(110) Ti4PtZn surface in P4/mmm, t_film = 8.8 Å by r2SCAN+SOC → work function φ 4.2 eV
(001) Nb6Mo5Pt surface in Immm, t_film = 20.3 Å by LDA → work function φ 4.4 eV
ScZrZn3, (010) film, about 13 Å thick (on the ordered crystal's own axes), with Mg for the outermost Sc by r²SCAN → work function φ 3.7 eV
(10-10) Pt2In3 surface in P-3m1, t_film = 11.8 Å by MS0 → work function φ 4.6 eV